First-principles data

PBEsol run on monoclinic ordered NiSi0.75Ge0.25 [Pm], +3% [100] uniaxial strain, lateral dimensions fixed finished: strain energy per atom = 9.459 meV/atom, uniaxial stress (+ tensile, − compressive) = 7.947 GPa
PBE run on rhombohedral ordered AlSb0.5As0.5 [R3m], ε_biax = -2.4% in the (0001) plane finished: strain energy per atom = 12.57 meV/atom, average of the two in-plane principal stresses (tension taken as positive) = -3.216 GPa
PBE+D3 run on BiSb3Se3Te3 [R3m], +1.6% uniaxial strain along [100] finished: strain energy per atom = 1.491 meV/atom, uniaxial stress (+ tensile, − compressive) = 0.925 GPa
PET-OMAD-S (machine-learned potential) run on GeSe, sheet, +1% uniaxial strain in its plane, at right angles to a shortest lattice vector finished: strain energy per atom = 0.213 meV/atom, uniaxial stress (tension positive) = 0.167 N/m